Calculations on the (11-20) surface plane of ScAlN2 (R3m) (film 9.8 angstroms in thickness) with DFT-PBE yield an EA of 2.25 eV.
Calculations on a 2D form of Bi4SeS5 (Pm) (number of layers: 1) with PBE+D3(BJ) (remark: doubtful) yield an EA of 5.08 eV.
With DFT-PBE, we obtain for the (11-20) surface of NaLaOSe (R3m) (4.0 Å film) an EA of 2.24 eV.
With DFT-PBE, we obtain for the (10-10) surface plane of SiC (P6_3/mmc) (film 4.9 angstroms in thickness) an EA of 5.74 eV. In experiments on SiC (4H, P63mc), the electron affinity is 3.7 eV.